DFT results

According to r²SCAN, Nb3Sb in Pm-3n (remark: doubtful: the average over energy may be far from the value at the Fermi level itself, and can even change the other way) has a mean density of states in a window of roughly ±0.4 eV centred on E_F of 0.661 states/eV per atom.
At the GGA-PBEsol level, Sn5Ge7 in Cm shows a mean density of states in a window of roughly ±0.4 eV centred on E_F of 0.111 states/eV per atom.
At the GGA-PBEsol level, As_Ge (next to 2 Ge and 8 Ti) in Ti4TaGe3 in C2/c, #15 (sublattice concentration 1/12) (remark: doubtful: it relaxed to a cell whose proportions differ from the given one's by over 8%) shows a mean density of states in a window of roughly ±0.4 eV centred on E_F of 0.834 states/eV per atom.
At the BEEF-vdW level, a neutral Sc vacancy (6-fold site) in Sc6InS4 in P21/m (44-atom cell) shows a mean density of states in a window of roughly ±0.4 eV centred on E_F of 0.575 states/eV per atom.
According to DFT-LDA, Pt substituting for Pd (11-fold site) in Pd7SnGe2 in Fmmm (1 in 21) has a mean density of states in a window of roughly ±0.4 eV centred on E_F of 0.336 states/eV per atom.
At the BEEF-vdW level, Ca3Mg7Zn2 in C2/m, #12 shows a mean density of states in a window of roughly ±0.4 eV centred on E_F of 0.599 states/eV per atom.
According to GGA-PBEsol, K_Sr in Ba5Sr2Ca5 in C2/m, #12 (sublattice concentration 1/6) has a mean density of states in a window of roughly ±0.4 eV centred on E_F of 1.400 states/eV per atom.
At the HSE06+D3(BJ) level, Te_Se (site 4 of 7) in TaW3SSe7 in Cm, #8 (with 14.3% tellurium) shows a mean density of states in a window of roughly ±0.4 eV centred on E_F of 0.202 states/eV per atom.
According to DFT-LDA, Va_Cd^{0} (site 4 of 4) in Cd4SnS3Te2 in Cm, #8 (supercell of 30 atoms) has a mean density of states in a window of roughly ±0.4 eV centred on E_F of 0.247 states/eV per atom.
At the r2SCAN+SOC level, Ru3Ir2 in P-6m2 shows a mean density of states in a window of roughly ±0.4 eV centred on E_F of 0.873 states/eV per atom.
According to HSE, Al_Zn in YZnGa in P63mc, #186 (sublattice concentration 1/8) has a mean density of states in a window of roughly ±0.4 eV centred on E_F of 0.240 states/eV per atom.
According to MS0, Bi_Te in Cu2NiZnTe4 in I-42m, #121 (sublattice concentration 1/16) has a mean density of states in a window of roughly ±0.4 eV centred on E_F of 0.655 states/eV per atom.